Crystal  Functional  Remark  Result
ZnTe(001) with a Rh$_{2}$Si overlayer  r2SCAN  -  specific interfacial energy 1.37 J/m^2
CdCN$_{2}$(01$\bar{1}$2) on top of ZnTe(100)  r2SCAN+rVV10  -  work of separation (WoS) 0.52 J/m^2; shortest distance across the interface 1.99 Å; interface dipole potential -0.61 eV
OsSb$_{2}$(101) on top of Ag$_{2}$GeS$_{3}$(100)  r2SCAN+rVV10  -  work of separation (WoS) 0.71 J/m^2; shortest distance across the interface 2.43 Å; interface dipole potential -0.02 eV
GaAs(110) with a ScPd$_{3}$ overlayer  r2SCAN  -  specific interfacial energy 0.51 J/m^2
Ti3Hf on amorphous HfSiO4  r2SCAN  a learned potential made the glass  vacuum work function of the separated metal slab 3.472 eV; work of adhesion W$_{ad}$ for rigid separation 3.321 J/m^2
Pt(001)/rock salt-type NaCl(001)  r2SCAN+rVV10 with HSE06 band edges  -  electron injection barrier 3.44 eV
Sr$_{0.5}$Pb$_{0.5}$TiO$_{3}$/SrGeO$_{3}$ interface grown on SrGeO$_{3}$(001)  a dielectric-dependent hybrid + SOC  this method failed a lab check: barrier for electrons  ΔE$_{c}$ (SrGeO$_{3}$ relative to Sr$_{0.5}$Pb$_{0.5}$TiO$_{3}$) -1.116 eV
Cr(110)/δ-MoN-type MoN(10$\bar{1}$0)  r2SCAN+rVV10  -  interface distance d$_{int}$ 1.47 Å
C2/c Ba2ZnO3(001) on F-43m AlP(110)  r2SCAN+rVV10 with HSE06 band edges  -  ΔE$_{v}$ (Ba$_{2}$ZnO$_{3}$ relative to AlP) -1.18 eV; ΔE$_{c}$ (Ba$_{2}$ZnO$_{3}$ relative to AlP) 1.02 eV
monoclinic HfZrO$_{4}$(001) [ferroelectric hafnia (100)] on top of Ge$_{4}$As$_{2}$Te$_{7}$(0001)  r2SCAN+rVV10  -  work of separation (WoS) 0.34 J/m^2; shortest distance across the interface 3.15 Å; interface dipole potential 0.19 eV
largely disordered Ti3Ni on amorphous HfSiO4 with 4.5 O/nm² between them  r2SCAN  a learned potential made the glass  vacuum work function of the separated metal slab 3.647 eV
Ti2Pd on ZnO(10-10)  r2SCAN  -  specific interfacial energy -1.62 J/m^2
P4/mbm YB4(100) on F-43m CuBr(111)A  r2SCAN+rVV10  -  shortest distance across the interface 1.96 Å; interface dipole potential -2.59 eV
GaP channel with an a-SiO$_{0.44}$N$_{1.04}$ dielectric  r2SCAN  a learned potential made the glass; this method failed its lab check  gate dielectric density 2.609 g/cm3; high-frequency dielectric constant of the insulator 3.225
Ti$_{5}$Te$_{4}$(110) contact on rhombohedral Ga$_{2}$O$_{3}$(01$\bar{1}$2)  r2SCAN+rVV10 with HSE06 band edges  this method failed a lab check: a barrier's change between two metals on one substrate  electron injection barrier 0.28 eV; hole injection barrier 4.35 eV
P63/mmc NiSb(10-10) on P42/nmc HfO2(001)  r2SCAN+rVV10 with HSE06 band edges  this method failed a lab check: a barrier's change between two metals on one substrate  electron injection barrier 2.46 eV; hole injection barrier 3.85 eV